Compound, System, Theory, Result
"HfI4 + Al(N(CH3)2)3 → Hf(N(CH3)2)I3 + Al(N(CH3)2)2I (ligand exchange, gas phase)", -, ωB97X-D3(BJ), Hf-N distance (new bond in the first product) 1.97 Å; Hf-N Mayer bond order (new bond in the first product) 1.24; Hirshfeld charge on the Hf in the first product 0.48 e; Al-I distance (new bond in the second product) 2.46 Å; Al-I Mayer bond order (new bond in the second product) 1.13; Hirshfeld charge on the Al in the second product 0.52 e
intermediate of the gas-phase ligand exchange Hf(N(CH3)2)4 + AlCl3 → Hf(N(CH3)2)3Cl + Al(N(CH3)2)Cl2, "singlet state, old and new bonds both present", ωB97X-D3(BJ), Hf-N distance (bond that the reaction breaks) 2.27 Å; Hf-N Mayer bond order (bond that the reaction breaks) 0.53; Al-Cl distance (bond that the reaction breaks) 2.18 Å; Al-Cl Mayer bond order (bond that the reaction breaks) 0.87; Hf-Cl distance (bond that the reaction forms) 2.78 Å; Hf-Cl Mayer bond order (bond that the reaction forms) 0.36
gas-phase ligand exchange Hf(N(CH3)2)4 + SiH2Cl2 → Hf(N(CH3)2)3Cl + SiH2ClN(CH3)2, -, ωB97X-D3(BJ), Hf-N distance (reacting bond in the first reactant) 2.05 Å; Hf-N Mayer bond order (reacting bond in the first reactant) 1.04; Hirshfeld charge on the Hf in the first reactant 0.70 e; Si-Cl distance (reacting bond in the second reactant) 2.04 Å; Si-Cl Mayer bond order (reacting bond in the second reactant) 1.18; Hirshfeld charge on the Si in the second reactant 0.35 e